Simulation summary

Crystal	System	Functional	Remark	Result
rutile titanium(IV) oxide	Fe_Ti	r2SCAN with HSE06 band edges	a charge may not be stable; such peaks were too low in GaN; this method missed its lab check on levels	emission peak if radiative (electron capture at charge 0) 1.09 eV
displacement of H2O from [Cr(NH2OH)(H2O)5]³⁺ by NH2OH to form [Cr(NH2OH)2(H2O)4]³⁺ in aqueous solution	ligand, in any protonation state: hydroxylamine	ωB97M-V/SMD//B3LYP-D4 with 12 explicit outer waters	this method missed its lab check; the method's mean absolute error on like measurements is 2.5 log units	log10 of the binding constant at 25 °C 4.1; standard Gibbs energy of reaction at 25 °C -23.5 kJ/mol
SiH3CH3 on the Si-terminated IrSi(011) surface (axes b < a < c) with a precoverage of 7.6 Si per nm²	cell cross-section 1.57 nm^2	RPBE//rev-vdW-DF2	the same calculation in rev-vdW-DF2 missed its lab check on clean surfaces	adsorption energy (negative if bound) 0.20 eV
A-type lanthanum sesquioxide	nearest-neighbor Zr_La–Va_O pair, charge -2, spin 3/2, on the O site with 4 La at a mean 2.39 Å, about C3v symmetry, nucleus: La with 7 O at 2.39 to 2.79 Å, 3.87 Å from the atom with the most spin, mean of 3 alike	DD-PBE0 on HSE06 geometries	-	net spin on the atom (in its Voronoi cell) 0.030 electrons